Computed values

Within r2SCAN+rVV10, V_{Y}⁰ in CuY2CsS4 (Cmcm) (Y-rich conditions) is found to have a defect formation energy of 7.52 eV.
Within r2SCAN, a neutral Ni vacancy in NdNiGe2 (Cmcm) (Ni-rich) is found to have a defect formation energy of 1.26 eV.
V_{Cd}⁰ in chalcopyrite cadmium germanium phosphide (I-42d) (Cd-rich conditions) was studied in r2SCAN+rVV10, where its defect formation energy equals 2.71 eV.
Within r2SCAN, a neutral U vacancy in UPt3 (Pm-3m) (U-rich) is found to have a defect formation energy of 3.33 eV.
Within r2SCAN, V_{Ca}⁰ in Sn5Pd6Ca3 (Pmmn) (Ca-rich conditions) is found to have a defect formation energy of 2.96 eV.
Within r2SCAN+rVV10, V_{Ag}⁰ in CdAg2GeSe4 (I-4) (Ag-rich conditions) is found to have a defect formation energy of 0.53 eV.
A neutral Zr vacancy in ZrGeSb (P4/nmm) (Zr-rich) was studied in PBEsol, where its defect formation energy equals 4.10 eV.
V_{Se}⁰ in BeCd4Se5 (I-4) (Se-rich conditions) was studied in HSE06, where its defect formation energy equals 2.88 eV.